Calculated properties

formula; space group; case; method; remark; result
RuIr4Co3; P4/mmm, No. 123; (110) slab, 9.3 Å thick film; r²SCAN+rVV10; doubtful; net magnetization 0.97 Bohr magnetons per atom
GaAl4PAs4; Cm, No. 8; -; r2SCAN; -; volume per atom 22.4 Å^3/atom
Hf2CS; R3m, No. 160; -; PBEsol; -; "elastic constant C33 360.7 GPa; elastic constant C44 158.5 GPa; ν (Hill average) 0.208"
LaIrGe2; Cmcm, No. 63; (001) slab, 8.7 Å thick film; GAM; -; workfunction 3.78 eV
BaAuAl2Ge; I4mm, No. 107; (100) slab, 8.9 Å thick film; HSE06; doubtful: it includes the strain energy of another functional's geometry; surface energy per unit area 0.87 J m⁻²
CdHg2Se2Te; Cmc21, No. 36; (110) slab, 13.2 Å thick film; SOGGA; -; theoretical E_g^dir 0.613 eV
LaRhAl11; P-1, No. 2; neutral native rhodium interstitial, 26-site supercell, all Δμ = 0 relative to the elemental phases; PBEsol; -; formation energy -0.56 eV
NaLi2LaP2; P-3m1; -; PBEsol; -; volume per atom 18.6 Å^3/atom